Computed values

With MACE-MPA-0 (machine-learned potential), we obtain for Y₆CSb₂S₃ (space group No. 12) a shear modulus (Hill average) of 32.15 GPa, a Young's modulus (Hill average) of 81.68 GPa, a Poisson's ratio (Hill average) of 0.270, a longitudinal speed of sound in a polycrystal of 4.498 km/s, a transverse speed of sound in a polycrystal of 2.523 km/s and an elastic Debye temperature of 288.8 K. With EAM (force field), we obtain for AlAg₆Co (space group No. 123) a bulk modulus of 112 GPa. With vdW-DF-cx, we obtain for CuAsO₄ (space group No. 12) (remark: doubtful: it relaxed to a cell whose proportions differ from the given one's by over 8%) a volume of 11 Å³/atom. Calculations on SnCu₄Sc (space group No. 216) with HSE12 yield a computed band gap of 0.0 eV.